Computed values

* α-beryllium oxide, interstitial carbon (Cᵢ): HSE minimum C–O interatomic distance in charge state +4 1.26 angstrom, minimum C–O interatomic distance in charge state +2 1.24 angstrom, minimum C–O interatomic distance in charge state +1 1.19 angstrom, minimum C–O interatomic distance in charge state -1 1.35 angstrom, minimum C–O interatomic distance in charge state -2 1.39 angstrom
* beta-Ga2O3 (C2/m), C on O's site, on the 4i site with 3 Ga neighbours at a mean 1.87 Å: DD-RSH-CAM minimum C–O interatomic distance in charge state +6 1.24 angstrom, carbon displacement from the lattice site in the +6 charge state 1.56 angstrom
* rutile germanium dioxide (P4₂/mnm, #136), carbon-for-oxygen substitution (C_{O}): HSE minimum C–O interatomic distance in charge state +6 1.25 angstrom, carbon displacement from the lattice site in the +6 charge state 1.67 angstrom, minimum C–O interatomic distance in charge state +4 1.40 angstrom, carbon displacement from the lattice site in the +4 charge state 1.85 angstrom, minimum C–O interatomic distance in charge state +2 1.48 angstrom, carbon displacement from the lattice site in the +2 charge state 1.29 angstrom